Simulation summary

We ran LC-ωPBE-D3(BJ)/SMD//B3LYP-D4 on the aqueous cleavage of the Zn-O bond of Zn(OH)(H2O)2-OGa(OH)2(H2O) (a cluster model of an oxide of In, Ga, Zn or Sn, such as IGZO or ITO) by HF with H3O⁺ (3 further explicit waters, etchant at 1 mol/L, its parts already together, a path on which the metal first binds the new group) (remark: this method missed its lab check; the change with temperature is unreliable; the metal has fewer neighbors than in many solids, so may react far more easily than its film; the metal may hold too few waters; ωB97M-V's barriers on metals are below measured ones; forms with a further bridge, which can be much lower, were left out) and found that its log10 of the Eyring rate constant per bond (s⁻¹) at 80 °C and 1 M preassociated etchant is 8.0.
We ran rev-vdW-DF2 on an ordered monolayer of the carboxylic acid C8H8O2 (R-COOH → RCOO* + H*, R = benzyl, H* on a surface anion) on bare monoclinic ZrO2(-111) substrate (coverage 2.25 molecules nm⁻², 1 per surface cell) and found that its average number of bonds to the surface is 2 per molecule and its mean bond length between adsorbate O and surface Zr is 2.24 Å.
When the nitrogen recoil atom in GaN (P63mc, no. 186) (wurtzite lattice, 4 Ga nearest neighbours, simulation cell of 192 atoms at 0 K, initial velocity at roughly 3° to [11-20] and 38° to the direction towards a bonded neighbour, along a line passing 0.2 Å from the N atom 3.2 Å in front, a single 15.7 eV recoil event) is calculated with HSE06 on r²SCAN geometries (remark: not checked against measurements), the total formation energy of the relaxed residual defects is 7.42 eV.
When Ca on Al's site next to Cl on O's site in alpha-Al2O3 (R-3c) (charge +1, spin 1/2, about C1 symmetry, nucleus: Al with 6 O at 1.80 to 2.04 Å, 2.01 Å from the atom with the most spin) is calculated with PBEsol on HSE06 geometries (remark: the isotropic part lacks core polarization), the a_iso(²⁷Al) is -11.6 MHz and the ²⁷Al anisotropic hyperfine constant b (A∥ = a + 2b) is 0.66 MHz.
When the aqueous-phase ligand exchange equilibrium [Rh(NH3)5(H2O)]³⁺ + NH3 ⇄ [Rh(NH3)6]³⁺ + H2O is calculated with r²SCAN-D4/SMD//B3LYP-D4 with no outer waters (remark: the same calculation in ωB97M-V/SMD missed its lab check; the method's mean absolute error on like measurements is 10.1 log units), the log₁₀ K_bind (25 °C) is 9.8.
We ran RPBE on C at a vacancy of Pt near Pt on Al's site in Pt2Al3 (P-3m1) (replacing one 2d Al atom) (remark: not checked against measurements) and found that its formation energy relative to that of off-center C on Al's site, at the 2d Al site is -0.53 eV.
We ran a collision-limit estimate on r²SCAN-D4//PBE0-D3(BJ) on the gas-phase reaction LaCp2(NEt2) → LaCp2 + NEt2 (remark: not checked against measurements) and found that its log10(k∞,max/s⁻¹) at 200 °C is -14.7, its log10(k∞,max/s⁻¹) at 300 °C is -8.5 and its log10(k∞,max/s⁻¹) at 400 °C is -4.2.
We ran r²SCAN on a Ga atom (bonded to 4 O; 2.44 Å from the defect) at interstitial H (charge +1; as a hydroxyl; nearest metals Zn at 2.3 Å, Ga at 2.4 Å, Zn at 2.5 Å, Ga at 2.6 Å and Zn at 3.1 Å) in amorphous In-Ga-Zn-O (In:Ga:Zn = 1:1:4) (remark: such values missed their lab check; a learned potential made the glass; includes a lasting rearrangement of the glass) and found that its ⁷¹Ga quadrupole coupling constant (C_Q) is -13.7 MHz and its η_Q is 0.84.
When the reaction Al(CH3CH(CH2)CH3)2(dmap)* → Al(CH3CH(CH2)CH3)2* + dmap* on Al/Cu-terminated η2-CuAl(001) (axes b < c < a) (dmap: 1-dimethylamino-2-propoxide) is calculated with harmonic transition-state theory on RPBE//rev-vdW-DF2 (remark: the barrier may be far too high, as the path may not begin at the reactant's lowest pose), the log10 of the forward rate constant in s⁻¹ at 200 °C is 1.1, the log10 of the forward rate constant in s⁻¹ at 300 °C is 3.4, the log10 of the forward rate constant in s⁻¹ at 400 °C is 5.0, the log10 of the reverse rate constant in s⁻¹ at 300 °C, per site at unit coverages is 4.3 and the log10 of the reaction probability per gas-surface collision at 300 °C is -15.8.
We ran r²SCAN on the 13 O atoms (those within 4 Å of the defect) at an O vacancy holding one H (charge +1; as H on metal; the missing O was bonded to 2 In and 1 Zn; nearest metals Zn at 2.0 Å, In at 2.1 Å, In at 2.5 Å, Zn at 2.8 Å and Zn at 3.2 Å) in a-In-Zn-O (cation ratio In:Zn = 1:5) (remark: not checked against measurements; a learned potential made the glass; without the cell's charged background, about 0.2 eV higher per unit of positive charge) and found that its mean O 1s binding energy shift in the initial-state approximation, relative to the same atoms without the defect is 0.16 eV.
We ran HSE06 ΔSCF on r²SCAN+rVV10 geometries on a C atom (in C8H24N4Ta; bonded to 3 H and N; one of 8 alike) of the adsorbed product of the step O-H* + Ta(NMe2)5 → O-Ta(NMe2)4* + HNMe2 on hydroxylated m-HfO2(-111) termination (per nm²: 2.3 terminal OH, 2.3 μ-OH, 2.3 H2O) (adsorbed at a surface density of 0.76 × 10¹⁴ per cm²) (remark: not checked against measurements; the product may have lower forms) and found that its ΔE_b C 1s relative to C bonded to 3 H and N in PDMAT vapor is -0.63 eV.
When the gas-phase dissociative electron attachment e⁻ + CoCp(CO)(NCMe) → CoCp(CO)⁻ + MeCN (NCMe: acetonitrile) is calculated with r²SCAN-D4//ωB97X-D3(BJ) (remark: not checked against measurements; the double hybrid and the other functionals disagree; a ground state's spin is unsure), the E_th (thermochemical, 0 K) is -0.17 eV.
When Sn diffusion by exchange with a vacancy in Ti3SiC2 (P63/mmc, no. 194) (replacing silicon, with a silicon-site vacancy as its partner) is calculated with optB86b-vdW on r²SCAN geometries (remark: the same calculation in r2SCAN missed its lab check; diffusion in real samples may be far faster), the Q with thermal equilibrium vacancies (relative to bulk Si) is 3.13 eV.
When interstitial Ge diffusion in TiB2 (P6/mmm, no. 191) is calculated with optB86b-vdW on r²SCAN geometries (remark: not checked against measurements), the migration energy in the (001) plane is 3.51 eV, the upper bound on the barrier to 3D long-range migration, E_m is 3.75 eV, the energy of the true interstitial relative to the lowest-energy configuration, in which it occupies a host site is 2.78 eV and the migration barrier for purely interstitial diffusion, without occupying a host lattice site is 0.73 eV.
We ran rev-vdW-DF2 on ring fragment cyclo[C(CH3)(SiH2)CHCHCHCH] on Si-terminated ZrSi2(021), axes c < a < b and found that its internal C-Si bond length of the adsorbate is 1.93 Å and its longest silicon-hydrogen bond length in the adsorbate is 1.56 Å.
We ran HSE06 on r²SCAN geometries on an H atom (neighbours Ga at 1.66 Å (which has 4 O), In at 2.17 Å (4 O); nearest O at 2.38 and 2.51 Å) at an O vacancy with one H 2.2 Å away (charge 0; as H on metal; the missing O was bonded to 2 Ga and 1 Zn; the metals nearest to the vacant site are Ga at 1.9 Å, Zn at 2.5 Å, Ga at 2.7 Å, Zn at 3.1 Å and Zn at 3.2 Å) in amorphous In-Ga-Zn-O (In:Ga:Zn = 1:1:2) (remark: not checked against measurements; a learned potential made the glass; this form is never the stable one in HSE06) and found that its ¹H isotropic hyperfine coupling constant is 13.2 MHz, its principal ¹H hyperfine coupling constant of least magnitude is 11.2 MHz, its second-strongest principal hyperfine coupling to the hydrogen-1 nucleus is 11.3 MHz and its ¹H hyperfine coupling tensor principal component (largest in magnitude) is 17.0 MHz.
When Mo(CH2CHCH2)Cp(CO)2 adsorbed on Mo(110) precovered with 11.4 O per nm² (periodic surface cell of 1.75 square nanometres) is calculated with r²SCAN+rVV10//rev-vdW-DF2 (remark: the same calculation in rev-vdW-DF2 missed its lab check on clean surfaces; the layer rearranges into a higher form than its reference, and a lower one may exist; it may split as it lands; the layer has a lower arrangement that the search missed), the change in adsorption energy relative to the clean surface (positive = weaker binding) is 3.63 eV.
When gaseous BH2I (name: iodoborane) is calculated with binary-encounter-Bethe (BEB) theory on Hartree-Fock orbitals with an ωB97M-V threshold (remark: this method missed its lab check), the peak total electron-impact ionisation cross-section is 7.90 Å².
When Mg_{B}–O_{N} in h-BN (at the measured lattice, charge -1, spin 1/2, about Cs symmetry, nucleus: O with 2 B at 1.40 to 1.41 Å and 1 Mg at 2.01 Å, part of the defect, 3.48 Å from the atom with the most spin) is calculated with HSE06, the ¹⁷O principal hyperfine coupling constant (smallest in magnitude) is -24.6 MHz, the oxygen-17 hyperfine interaction tensor eigenvalue with the middle absolute value is -24.6 MHz, the largest-magnitude principal value of the ¹⁷O hyperfine tensor is -37.6 MHz and the core contribution to the ¹⁷O Fermi contact term is 2.86 MHz.
We ran r²SCAN + one-dimensional multiphonon theory with HSE06 coupling on the point defect Ge_{Cd} in CdTe (spin magnetic moments of 1 and 0 μB in charge states +1 and 0, respectively) (remark: other routes probably dominate; depends on where the coupling is taken; such values missed their lab check badly, and real capture can be far faster) and found that its direct MPE hole capture cross section at 300 K (initial charge 0) is 1.4e-18 cm².
We ran PBE0-D3(BJ) on r²SCAN+rVV10 geometries on one Kr atom in SnO2 in the amorphous state (deepest energy well in a single cell, centered 2.69 Å from the closest atom of the undisturbed matrix, with a closest contact of 2.83 Å between Kr and O) (remark: not checked against measurements; a learned potential made the glass) and found that its solution energy E_sol (gas-phase reference, negative = bound) is 0.27 eV.
When the pre-reactive complex for the protonolysis reaction MoO(OH)Cl3 + H2O → MoO(OH)2Cl2 + HCl in the gas phase (S = 0) is calculated with ωB97M-V//ωB97X-D3(BJ) (remark: not checked against measurements), the enthalpy at 298 K with respect to the infinitely separated reactants is -64.8 kJ/mol.
When an In atom (neighbours O at 2.11, 2.11, 2.14 and 2.19 Å; H at 1.88 Å; nearest metal Zn at 2.88 Å; 1.88 Å from the defect) at interstitial H (charge -1; as H on metal; nearest metals In at 1.9 Å, Zn at 2.0 Å, In at 2.2 Å, In at 3.2 Å and In at 3.2 Å) in a-In-Zn-O (cation ratio In:Zn = 1:2) is calculated with r²SCAN ΔSCF (remark: not checked against measurements; a learned potential made the glass; usually not the lowest form at this charge; without the cell's charged background, about 0.2 eV higher per unit of positive charge), the ΔE_B(In 3d) with respect to the pristine-film In average is -0.19 eV.
We ran optB88-vdW//rev-vdW-DF2 on the surface reaction SiHCl_ads → SiH_ads + Cl_ads on single-crystal Rh(100) (remark: the same calculation in rev-vdW-DF2 missed its lab check; the saddle is mainly another motion than the bond's breaking) and found that its barrier height from the adsorbed reactant to the transition state is 0.03 eV.
We ran rev-vdW-DF2 on conversion of the ring species cyclo[CCCH2CH2CCCHCH]* to cyclo[CCCH2CHCCCHCH]* with release of H* onto Ir(100) (remark: this method missed its lab check) and found that its barrier height from the adsorbed reactant to the transition state is 0.92 eV.
We ran r²SCAN on an O atom (bonded to 3 In; 1.47 Å from the defect) at interstitial H (charge +1; as a hydroxyl; nearest metals In at 2.6 Å, In at 2.7 Å, Ga at 2.7 Å, In at 2.8 Å and In at 3.0 Å) in amorphous In-Ga-Zn-O (In:Ga:Zn = 2:1:2) (remark: not checked against measurements; a learned potential made the glass; without the cell's charged background, about 0.2 eV higher per unit of positive charge; with the core hole its sign may differ) and found that its initial-state chemical shift of the O 1s binding energy from its mean in the defect-free film is 0.26 eV and its O 1s binding energy shift in the initial-state approximation, relative to the same atom without the defect is 0.58 eV.
When a C atom (in C2H6N; bonded to 3 H and N; one of 2 alike) of the adsorbed product of the step SiMe3(NMe2) → SiMe3* + NMe2* on bare α-quartz SiO2(0001), closed by siloxane bridges (adsorbed at a surface density of 0.70 × 10¹⁴ per cm²) is calculated with PBEsol ΔSCF on r²SCAN+rVV10 geometries (remark: not checked against measurements; the product may have lower forms), the C 1s binding energy shift vs. C bound to 3 H and N in gas-phase DMATMS is -0.11 eV.
We ran DD-r²SCAN on Y on Hf's site next to a vacancy of O in HfZrO4 (Pc) (an ordered alloy, in its lowest form at each charge) (remark: not checked against measurements) and found that its (+/0) defect level above the top of the valence band is 4.20 eV, its pressure derivative of the (+1/0) level position above the valence-band maximum is -5 meV/GPa and its pressure dependence of the (+1/0) level depth below E_C, d(E_C − E_T)/dP is 19 meV/GPa.
We ran HSE06 on r²SCAN geometries on an O atom (bonded to 4 In; 3.49 Å from the defect) at an O vacancy (charge +2; the missing O was bonded to 2 In and 1 Ga; nearest metals Ga at 2.2 Å, In at 2.5 Å, Ga at 2.5 Å, In at 2.9 Å and In at 3.5 Å) in a-In-Ga-O (cation ratio In:Ga = 1:2) (remark: such values missed their lab check; a learned potential made the glass) and found that its electric quadrupole coupling constant C_Q of the O-17 nucleus is -2.56 MHz.
We ran HSE06 on the point defect Si_{C} in beta-SiC (3C polytype, charge +1, spin 1/2, about Cs symmetry, nucleus: Si with 3 C at 1.86 to 1.88 Å and 1 Si at 2.16 Å, 2.16 Å from the atom with the most spin, mean of 2 alike) (remark: the isotropic part lacks core polarization) and found that its isotropic ²⁹Si hyperfine parameter A_iso is 7.32 MHz and its silicon-29 dipolar hyperfine coupling constant (A∥ − A_iso)/2 is -2.94 MHz.
We ran HISS on O at the site of a nitrogen dangling bond with two Al neighbours and one Ga neighbour, near a Si3N4–polar Al0.25Ga0.75N interface (1.0 Å from the Si3N4/N-face Al0.25Ga0.75N(000-1) interface (interface 2), on the Al0.25Ga0.75N side) (remark: one site in one model; not checked against measurements) and found that its E_pass with O2 and N2 molecules, E_F at midgap of Al0.25Ga0.75N, negative means exothermic is -4.45 eV.
When the surface step CpAlH2(a) → AlH2(a) + Cp(a) on a RuAl(110) slab terminated by both Al and Ru is calculated with optB88-vdW//rev-vdW-DF2 (remark: the same calculation in rev-vdW-DF2 missed its lab check; only an estimate, as no saddle converged; further bonds break past the saddle), the energy of the activated complex relative to the reactant in the gas phase is -3.23 eV.